Relaxed structures from a DFT study of Ta on Hf's site beside a vacancy of S in free-standing monolayer 1T-HfS2

They can include metastable forms and reference structures, such as a clean host or a free molecule. Learned potentials proposed many of the starting structures, and made any amorphous part.

A slab (Hf35S71Ta, charge -2, net moment 3 μB), relaxed in rev-vdW-DF2:
107
Lattice="21.7761 0 0 -10.888 18.8586 0 0 0 19" pbc="T T F"
S 3.779 4.267 7.95
S 17.999 4.267 7.947
S 10.889 16.581 7.915
S 1.661 1.03 8.149
S 5.434 1.045 8.112
S 16.342 1.044 8.108
S 20.116 1.029 8.148
S 0 4.142 8.052
S 7.283 4.2 8.145
S 10.887 4.194 8.147
S 14.493 4.2 8.142
S -1.839 7.359 8.076
S 1.84 7.359 8.077
S 5.479 7.354 8.117
S 16.298 7.354 8.115
S -3.649 10.496 8.134
S 0 10.496 8.1
S 3.649 10.496 8.134
S 7.275 10.475 8.132
S 10.888 10.465 8.139
S 14.501 10.475 8.132
S -5.458 13.622 8.14
S -1.822 13.63 8.145
S 1.822 13.63 8.144
S 5.458 13.622 8.138
S 9.077 13.585 8.108
S 12.7 13.585 8.109
S -7.273 16.741 8.094
S 7.273 16.74 8.092
S -3.639 16.759 8.135
S 3.639 16.758 8.132
S 9.073 1.05 8.16
S 12.702 1.049 8.158
S 9.084 7.335 8.158
S 12.691 7.335 8.157
S -0.001 16.762 8.153
Hf 2.062 3.288 9.243
Hf 19.713 3.289 9.242
Ta 10.888 18.437 9.285
Hf 0.001 6.303 9.477
Hf -7.334 18.825 9.529
Hf 7.334 18.825 9.526
Hf 5.53 3.119 9.589
Hf 9.095 3.142 9.606
Hf 12.68 3.142 9.604
Hf 16.245 3.118 9.585
Hf 7.276 6.306 9.617
Hf 10.888 6.303 9.626
Hf 14.501 6.306 9.615
Hf -3.687 6.394 9.569
Hf 3.688 6.394 9.571
Hf 9.082 9.441 9.612
Hf 12.693 9.441 9.612
Hf -1.815 9.451 9.551
Hf 1.816 9.451 9.551
Hf 5.479 9.474 9.595
Hf 16.297 9.475 9.594
Hf -3.643 12.583 9.597
Hf 0 12.582 9.592
Hf 3.643 12.584 9.596
Hf 7.28 12.589 9.596
Hf 10.888 12.564 9.594
Hf 14.496 12.589 9.597
Hf -5.478 15.718 9.586
Hf -1.824 15.716 9.609
Hf 1.825 15.716 9.608
Hf 5.479 15.719 9.584
Hf 9.082 15.651 9.583
Hf 12.696 15.651 9.585
Hf -3.659 18.841 9.573
Hf 0 18.84 9.605
Hf 3.659 18.84 9.569
S 3.527 2.147 10.904
S 18.247 2.147 10.902
S -1.81 5.144 10.881
S 1.809 5.145 10.883
S 5.426 5.233 11.016
S 16.35 5.232 11.013
S 0 8.337 10.977
S -3.61 8.381 11.047
S 3.61 8.382 11.048
S -1.814 11.513 11.034
S 1.814 11.514 11.034
S -3.649 14.678 11.049
S 3.65 14.679 11.047
S -9.199 17.844 10.952
S -5.511 17.831 11.019
S 5.511 17.832 11.015
S 9.198 17.843 10.951
S 7.24 2.083 11.069
S 10.889 2.084 11.066
S 14.537 2.083 11.066
S 9.068 5.227 11.072
S 12.709 5.227 11.071
S 7.255 8.388 11.065
S 10.888 8.38 11.085
S 14.521 8.387 11.064
S -5.442 11.529 11.063
S 5.442 11.53 11.063
S 9.073 11.529 11.063
S 12.703 11.529 11.063
S -7.274 14.678 11.073
S 0 14.666 11.057
S 7.273 14.678 11.071
S 10.888 14.651 11.055
S -1.837 17.815 11.053
S 1.838 17.815 11.051
